amorphous phase of In-Ga-Zn-O with 2:1:1 cation stoichiometry, O vacancy holding two H (charge +2) by r²SCAN (remark: not checked against measurements; a learned potential made the glass; without the cell's charged background, about 0.2 eV higher per unit of positive charge; with the core hole its sign may differ; some sites include a lasting rearrangement of the glass) -> O 1s core-level shift ΔE_B in the initial-state approximation, averaged over O within 4 Å of the defect excluding hydroxyl groups and referenced to those atoms without the defect (mean value for 7 sites) 0.19 eV, initial-state O 1s core-level shift (CLS) in binding energy, averaged over non-OH O within a 4 Å radius of the defect versus the same atoms in the pristine host, lowest among 7 defect sites 0.11 eV, initial-state O 1s BE shift (avg. over non-OH O within 4 Å of the defect vs. same atoms without it, max. of 7 sites) 0.27 eV
bare Rh(111) slab, C atom (in C8H10O2Ru; bonded to O and Ru, and to Rh of the surface; one of 2 alike) of the adsorbed product of the step Ru(dmbd)(CO)3 → Ru(dmbd)(CO)2* + CO* (dmbd = 2,3-dimethylbutadiene), coverage 1.01 per nm² by PBEsol ΔSCF on r2SCAN+rVV10 geometries (remark: not checked against measurements; the product may have lower forms) -> C 1s XPS chemical shift vs. C bonded to O and Ru in the free Ru(dmbd)(CO)₃ molecule, corrected by adding the bare surface's work function -2.09 eV
gas-phase reaction GeCl3(OiPr) → GeCl2(OiPr) + Cl by CCSD(T)//PBE0-D3(BJ) -> bond strength as the dissociation enthalpy at T = 298 K 381.2 kJ/mol
gaseous SnCl3(NiPr2), name: trichloro(diisopropylamido)tin by binary-encounter-Bethe (BEB) theory on Hartree-Fock orbitals with an ωB97M-V threshold (remark: not checked against measurements) -> maximum total ionisation cross section by electron impact 29.2 Å², position of the maximum in the electron ionisation cross-section 74 eV
Al vacancy on Al/Cu-terminated θ-CuAl2(101), top atoms shifted to the lowest form found in the cut's own cell by r²SCAN (remark: this method missed its lab check on pure metals' adatoms; its lowest form is Al vacancy plus Al on Cu's site plus Cu on Al's site; this form of the face wouldn't be stable in equilibrium; the path runs obliquely to this direction) -> barrier height for migration along the [1̄1̄1] direction 0.71 eV, ΔE_mig (∥ [1̄1̄1], relative to lowest metastable state on path) 0.48 eV, E_m⊥, migration barrier perpendicular to the [1̄1̄1] direction 0.71 eV, migration barrier across [1̄1̄1] relative to the lowest metastable state on the path 0.48 eV
SiBr₂I₂* dissociation into SiBrI₂* and Br* on the Si-terminated C49-TiSi₂(021) surface (a < c < b) by rev-vdW-DF2 (remark: this method missed its lab check; the path may rise further; only an estimate, as no saddle converged; the top lies below the separated reactants or products) -> intrinsic activation energy of the surface step, from the adsorbed reactant -0.09 eV, E_a,app (from the gas-phase reactant) -0.66 eV
amorphous HfO₂ surface with an OH density of 6.7 nm⁻², reaction Ru(dmpd)2 → Ru(dmpd)* + dmpd* (Ru(dmpd)2 = bis(2,4-dimethylpentadienyl)ruthenium), 1.19 nm² cell by r2SCAN+rVV10 (remark: not checked against measurements; one patch of a glass that a learned potential made; other bonds change too) -> final-state energy with products adsorbed, relative to reactants at infinite separation 1.06 eV
non-crystalline InGaZnO₄ formed by cooling at 3 kelvin per picosecond, O atom (bonded to 2 In and 1 Ga at 1.81 to 2.15 Å), defect-free, quenched sample 2 by r2SCAN with semicore states (remark: such values missed their lab check; a learned potential made the glass) -> electric quadrupole coupling constant C_Q of the O-17 nucleus 5.82 MHz
gas-phase reaction Co(MeCp)2 + H2O → Co(MeCp)(OH) + MeCpH by ωB97M(2)//PBE0-D3(BJ) (remark: not checked against measurements; the saddle lies below the separated products; far from the other functionals; a ground state's spin is unsure; the products need a change of spin; the barrier from the reactants' complex may be much higher) -> Δ‡H (one step, 298 K, from separated reactants) 164.4 kJ/mol
the aqueous cleavage of the Ti-O bond of Ti(OH)3-OTi(OH)3 (a cluster model of TiO2) by water, 3 further explicit waters, in pure water, hydrolysis by PBE0-D3(BJ)/SMD//B3LYP-D4 (remark: this method missed its lab check; the change with temperature is unreliable; the metal has fewer neighbors than in many solids, so may react far more easily than its film; the metal may hold too few waters; ωB97M-V's barriers on metals are below measured ones; forms with a further bridge, which can be much lower, were left out) -> decadic logarithm of the Eyring–Polanyi rate per bond in s⁻¹ at 80 °C in neat water 5.0, decadic logarithm of the Eyring–Polanyi rate per bond in s⁻¹ at 160 °C in neat water 4.6
bare α-Al2O3(0001), etch step CCl4(g) → CCl3 (near the surface, with no covalent bond to it) + Cl (on 1 Al), where the CCl3 is held as a cation (CCl4 breaking its C-Cl bond), 1.37 nm² cell by RPBE//r2SCAN+rVV10 (remark: not checked against measurements; the product is barely a minimum) -> reaction energy relative to the separated reactants 0.53 eV
V_O in an W(110)/m-HfO₂(010)/W(110) stack, 4.4 Å from the electrode's outer plane at interface 2, in the monoclinic HfO2, at a site bonded to 3 Hf, 9.4×10¹³ per cm² by HSE (remark: one site in one model; only metastable here; not checked against measurements) -> formation energy at the Fermi energy of the electrode, using the O₂ molecule as the chemical potential reference 6.15 eV, oxygen scavenging energy of this site, with the O ending as an interstitial in the electrode interior (negative = favorable) 6.80 eV, ΔE(O: this site → nearer interface), negative if favorable 2.06 eV
surface step H₂* + F* → HF* + H* on an Ir(111) slab carrying 7.8 preadsorbed F atoms per nm², 1.03 nm² cell by optB88-vdW//rev-vdW-DF2 (remark: the same calculation in rev-vdW-DF2 missed its lab check on clean surfaces' barriers; an adsorbed state may be short-lived) -> transition-state energy relative to the separately adsorbed reactants 0.14 eV
amorphous phase of In-Ga-Zn-O with 1:1:2 cation stoichiometry, O atom (bonded to 2 In and 1 Zn; to 2 In, 1 Ga and 1 Zn without the defect; 3.92 Å from the defect) at interstitial H (charge -1; as a hydroxyl; nearest metals Ga at 2.3 Å, Zn at 2.4 Å, Zn at 2.5 Å, Zn at 2.5 Å and In at 3.1 Å) by r²SCAN (remark: such values missed their lab check; a learned potential made the glass; it may ionize in a larger cell; metals trap two of the electrons, and in HSE06 such forms are almost never as stable as charge +1) -> electric quadrupole coupling constant C_Q of the O-17 nucleus 4.48 MHz, asymmetry η_Q of the quadrupole coupling tensor 0.45
gas-phase reaction Al(CH3)2F → Al(CH2)F + CH4 by RPBE//PBE0-D3(BJ) (remark: not checked against measurements) -> reaction enthalpy Δ_rH at T = 298 K 261.1 kJ/mol
cleavage of the Ga–P bond by aqueous OH⁻ in the Ga(OH)₂(H₂O)-PH₂ cluster model of GaP, 2 further explicit waters, etchant at 1 mol/L, hydrolysis by ωB97M-V/C-PCM//B3LYP-D4 (remark: this method missed its lab check; includes the metal's uptake of water; the metal may hold too few waters) -> Gibbs free energy of the reactant complex relative to the separated reactants at 25 °C -87.0 kJ/mol, relative Gibbs free energy of TS1 (Ga-O bond making, Ga-P bond breaking, 25 °C, separated reactants = 0) 10.3 kJ/mol, Gibbs energy of the intermediate relative to the separated reactants (with the bond broken and no new group other than water on the metal, 25 °C) -9.8 kJ/mol, Gibbs energy ΔG of transition state 2 (transfer of hydrogen) relative to the infinitely separated reactants at 25 °C -10.7 kJ/mol, relative free energy of the product complex (PC) at 25 °C, with the sum of the isolated reactants set to zero -83.0 kJ/mol